1. rutile GeO₂ in P4₂/mnm: DFT-r2SCAN lattice parameter a 4.414 Å, lattice parameter c 2.878 Å, crystal density 6.197 g/cc, average nearest-neighbour interatomic distance 1.881 Å, mean nearest-neighbour (NN) distance of germanium for a coordination number of 6 1.891 Å [lab value: a = 4.395, c = 2.859 Å (rutile), density = 6.239 g/cm³ (tetragonal, 298 K)]